DFT results

Task: estimate the r2SCAN result for Mg2ZnP2 (P3m1).
Answer: conduction-band effective mass 0.28 m_0

Task: estimate the r2SCAN+U+rVV10 result for monoclinic CsNaMnBr₄ (No. 11).
Answer: conduction-band effective mass 0.44 m_0

Task: estimate the r2SCAN result for NaBS2 (R-3c).
Answer: conduction-band effective mass 2.50 m_0

Q: What does r2SCAN give for monoclinic BaAl₂TiO₆ (No. 15)?
A: The conduction-band effective mass is 36.00 m_0.

Task: estimate the r2SCAN+rVV10 result for NaZnPSe4 (I-4).
Answer: conduction-band effective mass 1.90 m_0

Task: estimate the r2SCAN+rVV10 result for C6H7N5O4S (P-1).
Answer: conduction-band effective mass 9.50 m_0

Q: What does r2SCAN+rVV10 give for triclinic C₃₄H₁₈O₂₀Sr₅ (No. 2)?
A: The conduction-band effective mass is 7.40 m_0.

Task: estimate the r2SCAN result for monoclinic Si(SeO₃)₂ (No. 14).
Answer: conduction-band effective mass 2.00 m_0

Q: What does r2SCAN+rVV10 give for orthorhombic FrAuUTe₃ (No. 63)?
A: The conduction-band effective mass is 2.30 m_0.

Q: What does r2SCAN give for monoclinic Ag₂ZnF₅ (No. 9)?
A: The conduction-band effective mass is 9.50 m_0.

Task: estimate the r2SCAN+U result for triclinic NaMo₃O₄(PO₄)₃ (No. 2).
Answer: conduction-band effective mass 8.40 m_0

Q: What does r2SCAN give for monoclinic yttrium orthoniobate (YNbO₄) (No. 13)?
A: The conduction-band effective mass is 2.40 m_0.

Q: What does r2SCAN+rVV10 give for monoclinic ordered Cs₁.₅Li₀.₅PaSe₃ (No. 12)?
A: The conduction-band effective mass is 2.10 m_0.

Task: estimate the r2SCAN+U result for LiVO(PO4)·2H2O (Cmce).
Answer: conduction-band effective mass 7.80 m_0

Task: estimate the r2SCAN+U result for monoclinic Sr₇Mn₄O₁₂ (No. 14).
Answer: conduction-band effective mass 2.60 m_0

Q: What does r2SCAN give for tetragonal TlBa₂Nb₃O₁₀ (No. 123)?
A: The conduction-band effective mass is 0.45 m_0.

Q: What does r2SCAN give for rhombohedral AgVF₆ (No. 148)?
A: The conduction-band effective mass is 10.00 m_0.

Task: estimate the r2SCAN+rVV10 result for orthorhombic C₄H₈Cl₄O₂Te (No. 63).
Answer: conduction-band effective mass 1.60 m_0

Task: estimate the r2SCAN+rVV10 result for C4H8BNaO4 (C2/c).
Answer: conduction-band effective mass 1.50 m_0

Task: estimate the r2SCAN+rVV10 result for KIBr (I4/mmm).
Answer: conduction-band effective mass 0.75 m_0

Task: estimate the r2SCAN+rVV10 result for orthorhombic LiAlS₃O₆Cl₄ (No. 62).
Answer: conduction-band effective mass 15.00 m_0

Q: What does r2SCAN give for Rb2Y2SnO6 (C2/m)?
A: The conduction-band effective mass is 0.48 m_0.

Q: What does r2SCAN give for tetragonal BaPr₂PdO₅ (No. 127)?
A: The conduction-band effective mass is 3.30 m_0.

Q: What does r2SCAN give for orthorhombic NaCu₂NbS₄ (No. 40)?
A: The conduction-band effective mass is 1.90 m_0.

Q: What does r2SCAN+rVV10 give for triclinic YbAg₃Cl₆ (No. 2)?
A: The conduction-band effective mass is 7.30 m_0.

Task: estimate the r2SCAN+rVV10 result for triclinic C₉H₂₀Cl₂N₂O₅Pt (No. 2).
Answer: conduction-band effective mass 2.20 m_0

Task: estimate the r2SCAN+U result for NiMn(PO4)2 (R3).
Answer: conduction-band effective mass 3.50 m_0

Q: What does r2SCAN give for hexagonal Sr₇H₁₂Cl₂ (No. 174)?
A: The conduction-band effective mass is 3.00 m_0.

Task: estimate the r2SCAN result for monoclinic Cs₂Cu₂HfS₄ (No. 12).
Answer: conduction-band effective mass 0.56 m_0

Q: What does r2SCAN give for tetragonal Ca₈P₅Br (No. 82)?
A: The conduction-band effective mass is 1.60 m_0.

Task: estimate the r2SCAN result for orthorhombic CaAg₂O₄ (No. 57).
Answer: conduction-band effective mass 0.99 m_0

Q: What does r2SCAN+rVV10 give for orthorhombic Rb₂SnAs₂ (No. 72)?
A: The conduction-band effective mass is 0.24 m_0.